DFT results

* (0001)-oriented wurtzite-phase ZnO, surface-hydroxylated to 5.6 bridging OH groups/nm², Zn atom (in C2H5O3Zn; bonded to C, and to 2 O of the surface) of the adsorbed product of the step O-ZnEt* + O3 → O-Zn(CH2CH2-OOOH)* (earlier: ZnEt2 binds at O-H and loses Et as C2H6), coverage 0.92 per nm²: PBEsol ΔSCF on r2SCAN+rVV10 geometries (remark: its lab check passed, but had no case like this; the slab has an unscreened polarization field; the slab's own field lowers the top's lines by roughly 0.2 eV against the substrate's; the product may have lower forms) Zn 2p3/2 core-level shift with respect to the substrate line 0.78 eV
* amorphous InGaZnO4 with a surface OH density of 6.9 nm⁻², Zn atom (bonded to 2 Cl, and to 2 O of the surface) of intact adsorbed ZnCl2, coverage 0.86 per nm²: PBEsol ΔSCF on r2SCAN+rVV10 geometries (remark: not checked against measurements; one small patch, and a learned potential made the glass; the surface is metastable, as it has a lower form; a bond of the surface opens) Zn 2p3/2 binding energy shift relative to Zn bonded to 2 Cl in gas-phase ZnCl2 -3.76 eV